| formula | space group | system | functional | remark | result | expt. |
|---|---|---|---|---|---|---|
| CoIr3 | P-6m2 | Ni_Ir defect (next to 12 Ir), substitution level 1/27 | MACE-MPA-0 (machine-learned potential) | - | substitution energy -0.1 eV | - |
| Pb5HfO8 | P1 | middle dopant pair | DD-RSH-CAM+SOC | doubtful: the cells may differ in a second way, such as a distortion that only some of them made, so their differences needn't come from the stated change | computed widest gap near the Fermi level 3.095 eV; computed gap between filled and empty levels 3.095 eV | - |
| LaPdSi2 | Cmcm | - | r2SCAN meta-GGA | - | volume 20 Å³/atom | - |
| Co5NiGe2Si4 | Pmm2 | Fe substituting for Ni, 1 in 4 | r2SCAN meta-GGA | - | density of states within about 0.4 eV of the Fermi level 0.356 states/eV per atom; spin polarisation near the Fermi level -21.08 %; net spin moment of the cell 15.69 μB; largest spin moment on one atom 1.392 μB | - |
| Ga3In2NiY3(10-10) surface | P-62m | 6.1 Å slab | HSE06 hybrid DFT | - | computed band gap 0.0 eV | - |
| Cu2ZnPbS4 | Pmn21 | - | DFT (PBEsol) | - | density of states within about 0.4 eV of the Fermi level 0.416 states/eV per atom | - |
| Zn3Rh4Sb | I4/mmm | Si_Sb defect, substitution level 1/4 | SevenNet-l3i5 (machine-learned potential) | - | substitution energy -1.4 eV | - |
| wolframite-type MoZnO4 | - | Mg_Zn defect, substitution level 1/8 | HSE06 hybrid DFT | - | computed widest gap near the Fermi level 3.765 eV; computed gap between filled and empty levels 3.765 eV | undoped MoZnO4 (wolframite, P2/c): band gap = 3.22 eV |
| Sn2Ag8Mg(110) surface | C2/m | 11.8 Å slab | HSE06 hybrid DFT | - | computed band gap 0.0 eV | - |
| IrSr2O3 | - | (100) thin film, ca. 7 Å thick, in the ordered crystal's own setting, outermost Ir sites occupied by Cu | HSE06 hybrid DFT | - | computed band gap 0.0 eV | - |
| D019 GaFe3 | P6_3/mmc | Co_Fe defect, substitution level 1/18 | r2SCAN meta-GGA | - | substitution energy -0.2 eV | - |
| Zr2Mn2CGe2(100) surface | I4/mmm | 9.5 Å slab | HSE06 hybrid DFT | - | net moment 1.1 μB/atom | - |
| Sc2Au3In | P-3m1 | - | HSE06 hybrid DFT | - | density of states within about 0.4 eV of the Fermi level 0.400 states/eV per atom | - |
| In8P4As3Sb | Cm | Vac_In^0 defect (site 3 of 8), 32-atom simulation cell, with respect to the elemental phases | DFT-LDA | doubtful: it includes the strain energy of another functional's geometry | defect formation energy 4.0 eV | - |
| W4C3Si | P6_3/mmc | N_C defect (site 1 of 2), N doping level: 16.7% | DFT (PBEsol) | - | density of states within about 0.4 eV of the Fermi level 0.584 states/eV per atom | - |
| GaIn7P2As6 | Pmm2 | Vac_As^0 defect (site 3 of 4), 32-atom simulation cell | HSE06 hybrid DFT | doubtful | net spin moment of the cell 0.000 μB; largest spin moment on one atom 0.000 μB | - |